{"compound": "AlGa3Pt4Ba2", "space_group": "P-4m2, no. 115", "method": "DFT (r2SCAN)", "ρλ along the worst axis [×10⁻¹⁶ Ω m²]": 40.6}